DFT (PBE) predicts that SnSiO4 (Cmmm) (+1.5% biaxial strain in the (001) plane) has an energy relative to the unstrained cell of 4.750 meV/atom and a mean in-plane stress, positive in tension of 5.239 GPa. GFN1-xTB (tight binding) predicts that Cu6Pt (R-3m) (remark: without LO-TO splitting) has a highest zone-center phonon of 158 cm⁻¹.